Simulation summary

[ωB97M-V//r²SCAN+rVV10] hydroxylated α-Al₂O₃(0001) (15.3 bridging OH per nm²) with adsorbed GaCl₃, adsorbed as the whole molecule, 0.73 per square nanometre (remark: not checked against measurements; counts from the monomer, though the vapour can be largely dimers): adsorption energy (negative if bound) = -2.14 eV
[vdW-DF2] SiMe3(OEt) adsorbed on bare Cu(111), adsorbed as the whole molecule, 0.67 per square nanometre (remark: the same calculation in r2SCAN+rVV10 missed its lab check): adsorption energy (negative if bound) = -0.51 eV
[HSE06-D3//r²SCAN+rVV10] BH₃ on α-cristobalite SiO₂(101) with 4.9 single silanols per nm², adsorbed as the whole molecule, 0.61 per square nanometre (remark: the same calculation in r2SCAN+rVV10 missed its lab check; counts from the monomer, though the vapour can be largely dimers): adsorption energy (negative if bound) = -0.96 eV
[r²SCAN+rVV10] H atom adsorbed on the clean Ru(0001) surface, surface coverage 0.99 /nm² (remark: this method missed its lab check): adsorption energy (negative if bound) = -3.05 eV, adsorption energy (against half a free H2 molecule) = -0.71 eV
[ωB97M-V//r²SCAN+rVV10] SiF₂ adsorbate on a hydroxylated monoclinic ZrO₂(-111) surface with a bridging OH coverage of 4.5 per nm², adsorbed as the whole molecule, 0.75 per square nanometre (remark: not checked against measurements; a bond of the surface opens): adsorption energy (negative if bound) = -2.02 eV
[HSE06-D3//r²SCAN+rVV10] ZrCl₄ on the (0001) face of β-Si₃N₄ with surface densities of 6.0 nm⁻² F and 6.0 nm⁻² NH, adsorbed as the whole molecule, 0.67 per square nanometre (remark: not checked against measurements): adsorption energy (negative if bound) = -0.79 eV
[RPBE-D3//r²SCAN+rVV10] NO adsorbate on the clean (110) face of rutile-structured TiO₂, adsorbed as the whole molecule, 0.87 per square nanometre (remark: not checked against measurements; depends on the slab's thickness): adsorption energy (negative if bound) = -0.38 eV
[r²SCAN+rVV10//rev-vdW-DF2] surface-bound SiFI₃ on PtSi (011) in the b < a < c axis setting, Si-terminated (remark: the same calculation in rev-vdW-DF2 missed its lab check; a pose with a barely broken bond is lower; some starts fell apart, so it may be short-lived): adsorption energy (negative if bound) = -0.70 eV, formation energy (against HF(g), SiH4(g), HI(g) and H2(g)) = -4.03 eV
[RPBE//rev-vdW-DF2] MoO₂Br on the (111) surface of molybdenum (remark: the same calculation in rev-vdW-DF2 missed its lab check): adsorption energy (negative if bound) = -5.38 eV, formation energy (against Mo(s), HBr(g), H2O(g) and H2(g)) = -4.14 eV
[RPBE-D3//r²SCAN+rVV10] CO adsorption complex on an isolated two-dimensional WS₂ single layer, adsorbed as the whole molecule, 0.72 per square nanometre (remark: not checked against measurements): adsorption energy (negative if bound) = -0.14 eV
[RPBE-D3//r²SCAN+rVV10] SiHMe3 adsorbed on a free sheet of graphene, adsorbed as the whole molecule, 0.77 per square nanometre (remark: not checked against measurements): adsorption energy (negative if bound) = -0.36 eV
[RPA@PBEsol//r²SCAN+rVV10] EtSH adsorbed on Si(100)-(2×1), with one OH and one H on each dimer, and every OH on the same side of the row, adsorbed as the whole molecule, 0.85 per square nanometre (remark: not checked against measurements): adsorption energy (negative if bound) = -0.40 eV
[ωB97M-V//r²SCAN+rVV10] H₂Se on hydroxylated monoclinic HfO₂(-111) with 2.3 terminal and 2.3 bridging OH per nm², adsorbed as the whole molecule, 0.76 per square nanometre (remark: not checked against measurements; at best metastable, as a reacted form is lower in r2SCAN+rVV10): adsorption energy (negative if bound) = -0.75 eV
[vdW-DF2] atomic Cl adsorbed on bare RuAl(110), coverage 1.00 per nm² (remark: the same calculation in r2SCAN+rVV10 missed its lab check): adsorption energy (negative if bound) = -3.15 eV, adsorption energy (against half a free Cl2 molecule) = -2.01 eV
[RPBE//rev-vdW-DF2] cyclo[C(CCH₂)CHCHCHCH]* on Ru/Si-terminated CsCl-type RuSi(110) (remark: the same calculation in rev-vdW-DF2 missed its lab check): adsorption energy (negative if bound) = -0.62 eV, formation energy (against CH4(g) and H2(g)) = 10.22 eV
[HSE06-D3//r²SCAN+rVV10] CoCp2 adsorbed on bare Si0.5Ge0.5(100), with buckled dimers (p(2×2)), coverage 0.82 per nm², intact (remark: the same calculation in r2SCAN+rVV10 missed its lab check; partly dissociated, with a bond stretched by over 18%; one random arrangement of the alloy): adsorption energy (negative if bound) = -1.87 eV
[r²SCAN+rVV10] adsorbed CHF₃ on bare Rh(111), adsorbed as the whole molecule, 1.01 per square nanometre (remark: this method missed its lab check): adsorption energy (negative if bound) = -0.30 eV
[rev-vdW-DF2//r²SCAN+rVV10] InMe3 adsorbed on bare α-MoO3(010), adsorbed as the whole molecule, 0.77 per square nanometre (remark: not checked against measurements; the gap nearly closes, so it's sensitive to the cell and method; at best metastable, as a reacted form is lower in r2SCAN+rVV10): adsorption energy (negative if bound) = -0.53 eV
[RPA@PBEsol//r²SCAN+rVV10] HfCl₄ on Ge(100)(2×1) with a single OH and a single H on each dimer, the OH groups aligned on one side of the row, adsorbed as the whole molecule, 0.78 per square nanometre (remark: not checked against measurements; at best metastable, as a reacted form is lower in r2SCAN+rVV10): adsorption energy (negative if bound) = -1.58 eV
[optB88-vdW//rev-vdW-DF2] Ir(C₂H₄)₂(acac)(ads) on Ir(111), acac: acetylacetonate (remark: the same calculation in rev-vdW-DF2 missed its lab check): adsorption energy (negative if bound) = -2.48 eV, formation energy (against Ir(s), CH4(g), H2O(g) and H2(g)) = 7.76 eV
[ωB97M-V//r²SCAN+rVV10] CoCp2 adsorbed on a free monolayer of h-BN, adsorbed as the whole molecule, 0.74 per square nanometre (remark: not checked against measurements): adsorption energy (negative if bound) = -0.53 eV
[r²SCAN+rVV10] W(NtBu)2(NMe2)2 adsorbed on TiN(111), with a full layer of NH in the places of the next N, adsorbed as the whole molecule, 0.68 per square nanometre (remark: not checked against measurements; an idealized termination): adsorption energy (negative if bound) = -0.98 eV
[r²SCAN+rVV10//rev-vdW-DF2] surface-bound SiH₂F₂ on silicon-terminated C54-TiSi₂(111) (remark: the same calculation in rev-vdW-DF2 missed its lab check; some starts fell apart, so it may be short-lived): adsorption energy (negative if bound) = -0.45 eV, formation energy (against HF(g), SiH4(g) and H2(g)) = -3.06 eV
[rev-vdW-DF2//r²SCAN+rVV10] BH₃ adsorption complex on an isolated two-dimensional MoS₂ single layer, adsorbed as the whole molecule, 0.72 per square nanometre (remark: not checked against measurements; counts from the monomer, though the vapour can be largely dimers): adsorption energy (negative if bound) = -0.78 eV
[r²SCAN+rVV10] AlMe3 adsorbed on a free monolayer of WSe2, adsorbed as the whole molecule, 0.66 per square nanometre (remark: not checked against measurements; counts from the monomer, though the vapour can be largely dimers): adsorption energy (negative if bound) = -0.54 eV
[rev-vdW-DF2] Al(C₂H₅)₃ adsorbed on I-precovered (6.4 nm⁻²) Al-terminated Al₃Ti(110), cell cross-section 1.4 nm^2 (remark: this method missed its lab check on clean surfaces): adsorption energy (negative if bound) = -0.74 eV
[rev-vdW-DF2] SiClF₃ adsorbed on the Si-terminated NiSi₂(111) surface (remark: this method missed its lab check): adsorption energy (negative if bound) = -0.26 eV, formation energy (against HF(g), SiH4(g), HCl(g) and H2(g)) = -4.90 eV
[RPBE//rev-vdW-DF2] Al(acac)Cl₂ adsorbed on Al/Co-terminated CoAl(110), acac: acetylacetonate (remark: the same calculation in rev-vdW-DF2 missed its lab check): adsorption energy (negative if bound) = 0.28 eV, formation energy (against Al(s), CH4(g), H2O(g), HCl(g) and H2(g)) = 2.52 eV
[r²SCAN+rVV10] Hf(OEt)4 adsorbed on bare β-Mo2N(001), adsorbed as the whole molecule, 0.69 per square nanometre (remark: this method missed its lab check; counts from the monomer, though the vapour can be largely dimers; the surface is metastable, as it has a lower form): adsorption energy (negative if bound) = -4.58 eV
[HSE06-D3//r²SCAN+rVV10] H2O2 adsorbed on bare InP(110), coverage 0.68 per nm², intact (remark: the same calculation in r2SCAN+rVV10 missed its lab check; at best metastable, as a reacted form is lower in r2SCAN+rVV10): adsorption energy (negative if bound) = -0.90 eV
[r²SCAN+rVV10//rev-vdW-DF2] SiH₃N(CH₃)₂ on Ni/Si-terminated NiSi(111) in the presence of preadsorbed CH₂CHCH₂ (1.7 × 10¹⁴ cm⁻²), cell cross-section 1.16 nm^2 (remark: the same calculation in rev-vdW-DF2 missed its lab check on clean surfaces; an adsorbed state may be short-lived): adsorption energy (negative if bound) = -1.08 eV